First-principles data

HfAg2Rb2S4 (C222) was studied in MACE-MPA-0 (machine-learned potential) (remark: without LO-TO splitting), where its top zone-centre optical mode equals 357 1/cm.